DFT results

formula & space group & theory & remark & enthalpy of formation [eV atom⁻¹] \\
\hline
Sr$_2$PtAuZn$_2$Si$_4$ & C222, no. 21 & DFT-HSE06 & - & -0.5 \\
LiLaScCd & F$\bar{4}$3m, no. 216 & DFT (LDA) & - & -0.1 \\
ZrTiSnS$_6$ & P3m1, no. 156 & PET-OMAD-S+D3(BJ) (machine-learned potential) & - & -1.2 \\
Ta$_3$NbW$_2$Ru$_2$ & Pmm2, no. 25 & DFT-PBEsol & - & -0.2 \\
Zr$_2$CuGe & P4/mmm, no. 123 & DFT-PBEsol & - & -0.4 \\
BaMn$_2$SbAs & I4mm, no. 107 & DFT (LDA) & not the ground state; doubtful: it includes the strain energy of another functional's geometry & -0.4 \\
TiV2TaC4 & R3m & PET-OMat-S (machine-learned potential) & - & -0.6 \\
TiNb$_3$B$_4$ & Pmm2, no. 25 & r2SCAN+SOC & - & -0.9 \\
La$_2$Au$_3$Ag & Pmm2, no. 25 & r2SCAN+D3(BJ) & doubtful: it includes the strain energy of another functional's geometry & -0.7 \\
EuAs2O4I & P4/mmm & DFT-PBEsol & - & -1.6 \\
LaPdSi & P$\bar{6}$m2, no. 187 & DFT-r2SCAN & - & -1.0 \\
GaAlSeS & P3m1 & MS0 & doubtful: it includes the strain energy of another functional's geometry & -0.8 \\
InGaAl3Sb5 & Imm2 & DFT-r2SCAN & - & -0.2 \\
K$_4$Cu$_4$Se$_3$S & Imm2, no. 44 & DFT-r2SCAN & - & -0.8 \\
BaTiV$_2$O$_8$ & P$\bar{3}$m1, no. 164 & DFT-PBEsol & - & -2.8 \\
Sc$_2$ZnO$_4$ & R3m, no. 160 & r2SCAN+D3(BJ)-ATM & - & -3.1 \\
Zr$_2$Ni$_2$AlSb & I$\bar{4}$2d, no. 122 & PET-OMat-S (machine-learned potential) & - & -0.7 \\
CsZnAs & P4/nmm, no. 129 & DFT-PBEsol & - & -0.4 \\
HfTaB$_4$ & Pmmm, no. 47 & DFT-HSE06 & - & -0.9 \\
Ca$_4$As$_2$BrI & R$\bar{3}$m, no. 166 & mBEEF & - & -1.7 \\
Ti5WGa2 & I4/mmm & PET-OMat-S (machine-learned potential) & - & -0.3 \\
Pb4SSeTe2 & R3m & DFT-HSE06 & - & -0.4 \\
Cs$_2$ZnGeCl$_6$ & Fm$\bar{3}$m, no. 225 & PET-OMAD-S (machine-learned potential) & - & -1.5 \\
Hf$_3$TeS$_2$H$_3$Br$_3$ & Cm, no. 8 & rVV10 & - & -1.2 \\